Calculated properties

1. CrCuSr2O3S (space group P4/nmm, #129), Ni on the Cu site, x_Ni = 12.5%: GGA-PBEsol M_tot per cell 23 Bohr magnetons, maximum site-projected spin moment 2.278 Bohr magnetons
2. Al2ZnSiAs4 (space group I-42m, #121): r²SCAN elastic modulus C33 118.2 GPa, elastic modulus C44 60.22 GPa, Poisson's ratio (Voigt–Reuss–Hill average) 0.247, aggregate compressional wave velocity VP 5.747 km s⁻¹, transverse elastic wave velocity in the polycrystal 3.329 km s⁻¹, elastic-constant Debye temperature TD 391.5 K
3. Cu5CsSe3 (space group Pmma, #51), (100) facet, 14.9 Å thick: GGA-PBEsol surface formation energy 0.49 J m⁻²
4. CuNi, (001) thin film, approx. thickness 12 Å, Mn instead of the outermost Cu: HSE06 magnetization M 1.02 μB/atom